compound; space group; case; theory; remark; result
metallic silver (Ag); Fm3̄m; self-supporting film (orientation (100), thickness 3.08 nm), 15 atomic layers, 300 K, current along [001]; PBEsol + non-self-consistent spin-orbit coupling on rescaled r²SCAN geometries; not checked against measurements; "ballistic-limit G/W 33.0 G₀/nm; ballistic conductance per unit area 0.840 ×10¹⁵ S/m²; ballistic conductance per area normalized to the bulk value 0.966; σ/σ_bulk (same constant τ) 0.940"
elemental rhodium (Rh); Fm3̄m; self-supporting film (orientation (100), thickness 1.14 nm), 6 atomic layers, with 6.9 N atoms/nm² adsorbed in an ordered layer on the top face, 300 K, current along [001]; DFT (r2SCAN); not checked against measurements; "ballistic-limit G/W 22.8 G₀/nm; ballistic conductance per unit area 1.55 ×10¹⁵ S/m²; ballistic conductance per area normalized to the bulk value 0.652; σ/σ_bulk (same constant τ) 0.379; G_bal/G_bal,clean along the same crystal direction 0.822"
copper (Cu); Fm3̄m; self-supporting film (orientation (111), thickness 1.24 nm), 6 atomic layers, with 9 N atoms/nm² adsorbed in an ordered layer on the top face, 300 K, current along [10-1]; PBEsol on rescaled r²SCAN geometries; not checked against measurements; "conductance per unit width in the ballistic limit (Fermi energy shifted by -0.2 eV) 11.5 G₀/nm; conductance per unit width in the ballistic limit (Fermi energy shifted by -0.1 eV) 11.8 G₀/nm; conductance per unit width in the ballistic limit (Fermi energy shifted by +0.1 eV) 11.4 G₀/nm; conductance per unit width in the ballistic limit (Fermi energy shifted by +0.2 eV) 11.0 G₀/nm"
molybdenum monophosphide (MoP); P6̄m2; self-supporting film (orientation (0001), thickness 1.75 nm), 11 atomic layers, both faces Mo-terminated, with 5.5 O atoms/nm² adsorbed in an ordered layer on the top face, 300 K, current along [11-20]; PBEsol + non-self-consistent spin-orbit coupling on rescaled r²SCAN geometries; not checked against measurements; "conductance per unit width in the ballistic limit (Fermi energy shifted by -0.2 eV) 11.9 G₀/nm; conductance per unit width in the ballistic limit (Fermi energy shifted by -0.1 eV) 11.5 G₀/nm; conductance per unit width in the ballistic limit (Fermi energy shifted by +0.1 eV) 11.5 G₀/nm; conductance per unit width in the ballistic limit (Fermi energy shifted by +0.2 eV) 11.2 G₀/nm"
nickel monosilicide (NiSi); Pnma; self-supporting film (orientation (100), thickness 0.77 nm), 12 atomic layers, both faces Si-terminated and cut 0.87 Å above the next Ni layer, with 5.4 O atoms/nm² adsorbed in an ordered layer on the top face, 300 K, current along [001]; PBEsol on rescaled r²SCAN geometries; not checked against measurements; "ballistic-limit G/W 3.40 G₀/nm; ballistic conductance per unit area 0.344 ×10¹⁵ S/m²; ballistic conductance per area normalized to the bulk value 0.673; σ/σ_bulk (same constant τ) 0.320; G_bal/G_bal,clean along the same crystal direction 0.822"
tantalum(III) nitride (TaN); P6̄m2; self-supporting film (orientation (0001), thickness 1.88 nm), 13 atomic layers, both faces Ta-terminated, 300 K, current along [1-100]; PBEsol + non-self-consistent spin-orbit coupling on rescaled r²SCAN geometries; "not checked against measurements; functionals differ widely on its moments"; "ballistic-limit G/W 8.27 G₀/nm; ballistic conductance per unit area 0.343 ×10¹⁵ S/m²; ballistic conductance per area normalized to the bulk value 18.1; σ/σ_bulk (same constant τ) 17.6"
molybdenum (Mo); Im3̄m; self-supporting film (orientation (111), thickness 1.37 nm), 15 atomic layers, 300 K, current along [10-1]; DFT (r2SCAN); not checked against measurements; "ballistic-limit G/W 8.21 G₀/nm; ballistic conductance per unit area 0.466 ×10¹⁵ S/m²; ballistic conductance per area normalized to the bulk value 0.405; σ/σ_bulk (same constant τ) 0.126"
niobium monoarsenide (NbAs); I4₁md; self-supporting film (orientation (001), thickness 1.77 nm), 12 atomic layers, unlike faces with the top one Nb-terminated, 300 K, current along the less conductive in-plane <100> axis; PBEsol on rescaled r²SCAN geometries; not checked against measurements; "conductance per unit width in the ballistic limit (Fermi energy shifted by -0.2 eV) 9.54 G₀/nm; conductance per unit width in the ballistic limit (Fermi energy shifted by -0.1 eV) 8.80 G₀/nm; conductance per unit width in the ballistic limit (Fermi energy shifted by +0.1 eV) 6.00 G₀/nm; conductance per unit width in the ballistic limit (Fermi energy shifted by +0.2 eV) 4.86 G₀/nm"
RhAl; Pm-3m; free-standing 0.63 nm thick (110) film, 3 atomic layers, with 8 O atoms/nm² adsorbed in an ordered layer on the top face, 300 K, current along [1-10]; RPBE on rescaled r²SCAN geometries; not checked against measurements; "conductance per unit width in the ballistic limit (Fermi energy shifted by -0.2 eV) 3.66 G₀/nm; conductance per unit width in the ballistic limit (Fermi energy shifted by -0.1 eV) 3.16 G₀/nm; conductance per unit width in the ballistic limit (Fermi energy shifted by +0.1 eV) 3.03 G₀/nm; conductance per unit width in the ballistic limit (Fermi energy shifted by +0.2 eV) 3.12 G₀/nm"
IrAl; Pm-3m; free-standing 1.82 nm thick (111) film, 21 atomic layers, both faces Al-terminated, 300 K, current along [10-1]; RPBE on rescaled r²SCAN geometries; not checked against measurements; "conductance per unit width in the ballistic limit (Fermi energy shifted by -0.2 eV) 11.7 G₀/nm; conductance per unit width in the ballistic limit (Fermi energy shifted by -0.1 eV) 9.83 G₀/nm; conductance per unit width in the ballistic limit (Fermi energy shifted by +0.1 eV) 7.49 G₀/nm; conductance per unit width in the ballistic limit (Fermi energy shifted by +0.2 eV) 6.57 G₀/nm"
MoSi2; I4/mmm; free-standing 0.78 nm thick (001) film, 6 atomic layers, both faces Si-terminated and cut 1.29 Å above the next Mo layer, with 9.7 O atoms/nm² adsorbed in an ordered layer on the top face, 300 K, current along [110]; RPBE on rescaled r²SCAN geometries; "not checked against measurements; partly reconstructed from the ideal cut"; "conductance per unit width in the ballistic limit (Fermi energy shifted by -0.2 eV) 4.17 G₀/nm; conductance per unit width in the ballistic limit (Fermi energy shifted by -0.1 eV) 3.52 G₀/nm; conductance per unit width in the ballistic limit (Fermi energy shifted by +0.1 eV) 3.15 G₀/nm; conductance per unit width in the ballistic limit (Fermi energy shifted by +0.2 eV) 4.67 G₀/nm"
elemental tantalum (Ta); Im3̄m; self-supporting film (orientation (110), thickness 0.94 nm), 4 atomic layers, 300 K, current along [001]; PBEsol on rescaled r²SCAN geometries; not checked against measurements; "ballistic-limit G/W 19.2 G₀/nm; ballistic conductance per unit area 1.61 ×10¹⁵ S/m²; ballistic conductance per area normalized to the bulk value 0.868; σ/σ_bulk (same constant τ) 0.766"
PtAl; P2₁3; self-supporting film (orientation (100), thickness 2.19 nm), 18 atomic layers, both faces Al/Pt-terminated and cut 0.92 Å above the next Al/Pt layer, 300 K, current along the more conductive in-plane <100> axis; RPBE on rescaled r²SCAN geometries; not checked against measurements; "conductance per unit width in the ballistic limit (Fermi energy shifted by -0.2 eV) 7.93 G₀/nm; conductance per unit width in the ballistic limit (Fermi energy shifted by -0.1 eV) 7.10 G₀/nm; conductance per unit width in the ballistic limit (Fermi energy shifted by +0.1 eV) 5.39 G₀/nm; conductance per unit width in the ballistic limit (Fermi energy shifted by +0.2 eV) 6.26 G₀/nm"
cobalt metal (Co); P6₃/mmc; self-supporting film (orientation (0001), thickness 1.19 nm), 6 atomic layers, 300 K, current along [1-100]; DFT (PBEsol); "not checked against measurements; a lower magnetic state may have been missed"; "conductance per unit width in the ballistic limit (Fermi energy shifted by -0.2 eV) 15.7 G₀/nm; conductance per unit width in the ballistic limit (Fermi energy shifted by -0.1 eV) 16.6 G₀/nm; conductance per unit width in the ballistic limit (Fermi energy shifted by +0.1 eV) 19.2 G₀/nm; conductance per unit width in the ballistic limit (Fermi energy shifted by +0.2 eV) 20.0 G₀/nm"
nickel monoaluminide (NiAl); Pm3̄m; self-supporting film (orientation (110), thickness 1.42 nm), 7 atomic layers, 300 K, current along [1-10]; RPBE on rescaled r²SCAN geometries; not checked against measurements; "ballistic-limit G/W 17.8 G₀/nm; ballistic conductance per unit area 0.958 ×10¹⁵ S/m²; ballistic conductance per area normalized to the bulk value 0.961; σ/σ_bulk (same constant τ) 0.825"
iridium (Ir); Fm3̄m; self-supporting film (orientation (100), thickness 0.77 nm), 4 atomic layers, with 6.7 Cl atoms/nm² adsorbed in an ordered layer on the top face, 300 K, current along [001]; DFT (r2SCAN); not checked against measurements; "conductance per unit width in the ballistic limit (Fermi energy shifted by -0.2 eV) 15.8 G₀/nm; conductance per unit width in the ballistic limit (Fermi energy shifted by -0.1 eV) 14.9 G₀/nm; conductance per unit width in the ballistic limit (Fermi energy shifted by +0.1 eV) 13.9 G₀/nm; conductance per unit width in the ballistic limit (Fermi energy shifted by +0.2 eV) 12.8 G₀/nm"